Simulation summary

| Formula | Symmetry | Functional | Result |
|---|---|---|---|
| monoclinic Cu₂GaAlSe₂S₂ | C2 | HSE | volume per atom 20.4 Å^3/atom |
| BaGaBi2 | I4/mmm | Meep, on r²SCAN | WGP extinction ratio at 365 nm 27.3 dB; WGP transmission T (λ = 365 nm) 66 % |